Calculated properties

1. a-InGaZnO4 cooled at a rate of 3 × 10¹² K/s, O atom (bonded to 2 In, 1 Ga and 1 Zn at 2.12 to 2.19 Å), quenched structure 8, no defects: DFT (r2SCAN) (remark: such values missed their lab check; a learned potential made the glass) quadrupole coupling C_Q of ¹⁷O -2.05 MHz, field-gradient asymmetry η 0.86